Calculated properties

formula; case; functional; distance from the Y atom to its nearest neighbour, O (charge +1) [Å]; displacement of the Y atom from the lattice site (charge +1) [Å]; distance from the Y atom to its nearest neighbour, O (charge -1) [Å]; displacement of the Y atom from the lattice site (charge -1) [Å]
rhombohedral BaTiO3; titanium-site yttrium; HSE; 2.16; 0.20; 2.17; 0.13